First-principles data

Q: What does DFT-PBEsol give for the (100) surface of β-tin-type InSb (I-4m2) (8.7 Å film)?
A: The surface energy σ is 0.45 J/m2.

Task: estimate the DFT-PBE result for the (11-20) facet of ordered Cd0.25Zn0.75S (P3m1, No. 156) (7.8-Å-thick slab).
Answer: surface energy σ 0.32 J/m2

Q: What does DFT-PBEsol give for the (100) surface of HfGeO4 (Cmmm) (6.5 Å film)?
A: The surface energy σ is 0.83 J/m2.

Task: estimate the SCAN result for the (11-20) facet of Ga2AlPAs2 (P3m1, No. 156) (10.0-Å-thick slab) (remark: doubtful: it includes the strain energy of another functional's geometry).
Answer: surface energy σ 0.81 J/m2

Task: estimate the r²SCAN+D4 result for the (10-10) facet of wurtzite cadmium(II) telluride (4.0-Å-thick slab) (remark: doubtful: it includes the strain energy of another functional's geometry).
Answer: surface energy σ 0.29 J/m2

Q: What does MACE-MPA-0 (machine-learned potential) give for the (100) facet of ordered RuP0.5Sb0.5 (Pmn21, No. 31) (6.3-Å-thick slab)?
A: The surface energy σ is 1.21 J/m2.

Q: What does PBEsol+D3 give for the (110) facet of chalcopyrite silver gallium diselenide (8.4-Å-thick slab) (remark: doubtful: it includes the strain energy of another functional's geometry)?
A: The surface energy σ is 0.55 J/m2.

Task: estimate the DFT-PBEsol result for the (11-20) facet of TlAlPAs (P3m1, No. 156) (10.3-Å-thick slab).
Answer: surface energy σ 0.42 J/m2

Q: What does DFT (LDA) give for the (110) surface of TmZn (Pm-3m) (4.9 Å film)?
A: The surface energy σ is 1.12 J/m2.

Q: What does PET-OMat-S (machine-learned potential) give for the (100) facet of VCoSi (vanadium cobalt silicide) (Pnma, No. 62) (8.8-Å-thick slab)?
A: The surface energy σ is 3.04 J/m2.

Q: What does PET-OMat-S (machine-learned potential) give for the (100) surface of Ga2Al2P3Cl3 (C2) (5.1 Å film)?
A: The surface energy σ is 0.46 J/m2.

Task: estimate the DFT-PBE result for the (001) facet of MnP-type nickel monosilicide (11.2-Å-thick slab).
Answer: surface energy σ 1.82 J/m2

Q: What does DFT-PBE give for the (0001) facet of alpha-quartz germanium oxide (P3221, No. 154) (5.7-Å-thick slab)?
A: The surface energy σ is 1.52 J/m2.

Q: What does PET-OMAD-S (machine-learned potential) give for the (100) surface of WMoSi4 (C2/m) (7.8 Å film)?
A: The surface energy σ is 2.45 J/m2.

Q: What does revPBE give for the (110) surface of CsRb3 (Fm-3m) (16.0 Å film) (remark: doubtful: it includes the strain energy of another functional's geometry)?
A: The surface energy σ is 0.06 J/m2.

Q: What does DFT-PBE give for the (11-20) facet of PbSnSSe (R3m, No. 160) (4.2-Å-thick slab) (remark: doubtful: it includes the strain energy of another functional's geometry)?
A: The surface energy σ is 0.12 J/m2.